Calculated properties

Calculations on the (221) surface of ScPd in Pm-3m with r2SCAN yield a work function of 3.44 eV.
Calculations on Hg8In(111) in C2/m with r²SCAN+rVV10 yield a work function of 4.28 eV.
With r2SCAN, we obtain for DyTcFe(011) in Imma a work function of 2.67 eV.
With r²SCAN+rVV10, we obtain for the (10-15) surface of Tb (terbium) in P63/mmc a work function of 2.88 eV. When Tb (hcp, P63/mmc) is measured, the work function is 3.09 eV (photoelectric).
Calculations on RuIr2Te6(100) in C2/m with r2SCAN yield a work function of 4.88 eV.
Calculations on Cu5Zn2Ge(101) in I4/mmm with r2SCAN yield a work function of 4.58 eV.
Calculations on SrCu3Si2(11-21) in P6/mmm with r2SCAN yield a work function of 2.71 eV.
Calculations on the (001) surface of Sr3Zn4Al2 in C2/m with PBEsol yield a work function of 2.62 eV.
With r2SCAN, we obtain for C15 Laves phase BaRh2(311) a work function of 2.68 eV.
Calculations on YPtGa5(112) in P4/mmm with r2SCAN yield a work function of 4.32 eV.
Calculations on Sr3Al2Ge4(31-1) in C2/m with r2SCAN yield a work function of 3.60 eV.
Calculations on BaPdIn6(102) in P4/mmm with r2SCAN yield a work function of 3.91 eV.
Calculations on Ba8La(301) in I4/mmm with r2SCAN yield a work function of 2.52 eV.
Calculations on the (10-12) surface of Sc5Si3 in P63/mcm with r2SCAN yield a work function of 3.72 eV.
With r2SCAN, we obtain for LaIr2O6(0001) in P-31m a work function of 4.92 eV.
With r²SCAN+rVV10, we obtain for the (110) surface of HfMoSi in Pnma a work function of 4.02 eV.
With r2SCAN, we obtain for Heusler PrAg2In(110) a work function of 3.42 eV.
With r2SCAN, we obtain for Ti3SiN2(10-12) in P63/mmc a work function of 3.50 eV.
Calculations on CaRhAs2(001) in Pnma with r²SCAN+rVV10 yield a work function of 4.18 eV.
Calculations on HfTiAl(10-12) in P63/mmc with PBEsol yield a work function of 4.00 eV.
With r2SCAN, we obtain for ScZr5N4(11-2) in C2/m a work function of 3.15 eV.
With r2SCAN, we obtain for CsCl-type cobalt aluminide(211) a work function of 4.57 eV.
With r2SCAN, we obtain for Nb5Ge3C(11-20) in P63/mcm a work function of 4.50 eV.
Calculations on Y2BC2(105) in I4/mmm with r2SCAN yield a work function of 2.86 eV.